Mg2In3 [R-3m], neutral In vacancy (next to 9 In and 3 Mg), 35-atom cell, In-rich
functional: DFT (LDA)
remark: doubtful: it includes the strain energy of another functional's geometry
E_form: 0.6 eV

BaZnS2O8 [P-3], neutral S interstitial, 36-atom cell, from the pure elements
functional: r²SCAN+D3(BJ)-ATM
E_form: 3.6 eV